WC gives a sheet of MnBi2Te4 (under +0.8% of biaxial strain in its plane) an ionization potential of 4.74 eV. PBEsol gives Ge_As (4-fold site) in As2PN5 (Cm) (25% Ge substitution) a computed widest gap near the Fermi level of 1.195 eV and a computed gap between filled and empty levels of 0.000 eV. PBE predicts that the (100) CoPdNi surface (I4mm) (thickness t = 3.9 Å) has a mean distance to the nearest neighbour of 2.412 Å, a distance between the film's outermost nuclei of 2.789 Å and a shortest distance between two atoms of 2.226 Å. PBE gives a neutral Li-on-Ga antisite in LiGaS2 (P3m1) (36-atom cell) (remark: doubtful) a net spin moment of the cell of 0.500 μB and a largest spin moment on one atom of 0.235 μB. PBE+D3 gives the (11-20) rhombohedral perovskite lanthanum aluminum oxide surface (thickness t = 5.4 Å) an electron affinity of 2.04 eV. PBEsol gives the (010) Ga3As2Sb surface (Imm2) (thickness t = 12.4 Å) an electron affinity of 4.05 eV. r2SCAN+D3(BJ) predicts that ordered Hf0.5Zr0.5SiO4 (Pm) (remark: doubtful) has a hole mass (harmonic mean over directions) of 3.791 m_e. MACE-MPA-0 (machine-learned potential) gives Pd6Si2Ge (P-6) a transverse speed of sound in a polycrystal of 2.263 km/s and an elastic Debye temperature of 309.1 K. PBE predicts that N_i[0] in willemite-II silicon nitride (supercell of 28 atoms, under nitrogen-rich conditions) (remark: doubtful) has a formation energy of 4.97 eV. PBE+D3(BJ) gives P_Se (site 2 of 3) in ordered TlGaS0.5Se1.5 (P3m1) (8.33% P substitution) (remark: doubtful: the moment doesn't fit the electron count, so bands are partly filled on this k-mesh) a net spin moment of the cell of 0.555 μB and a largest spin moment on one atom of 0.048 μB. PBEsol gives Ba3CdGe4Si (Cm) a formation energy of -0.45 eV/atom. LDA predicts that Ta substituting for Nb in WC-type NbN (P-6m2) (12.5% Ta) has a density of states within about 0.4 eV of the Fermi level of 0.125 states/eV per atom.